Computed values

r²SCAN (on a learned potential's structures, which DFT didn't relax again where its forces were small, with any size correction from that potential's own relaxations) predicts that Sc4Zr2Cu8Be12Zn3 in I4/mmm (ion: Be, by: vacancy, directions: 1) has an E_m(V_Be) along the lowest-barrier path of 1.02 eV.